Simulation summary

Rb5AgO2Te in P4/mmm / r2SCAN / formation energy: -1.11 eV per atom